At the B3LYP-D4/C-PCM with 12 explicit outer waters level, aqueous [AuCl(H2O)] (linear, singlet) shows a ⟨d(Au–Cl)⟩ of 2.293 Å, a mean Au–O(water) bond distance of 2.075 Å, a number of H-bonds donated by the solute to the outer waters of 2 and a number of HOH···solute hydrogen bonds from the outer waters of 2.
At the B3LYP-D4/C-PCM with 12 explicit outer waters level, [AuCl3(OH)]⁻ in aqueous solution (four-coordinate square planar, total spin 0) shows a ⟨d(Au–Cl)⟩ of 2.333 Å, an average Au–OH bond length of 1.997 Å, a number of H-bonds donated by the solute to the outer waters of 1 and a number of HOH···solute hydrogen bonds from the outer waters of 5.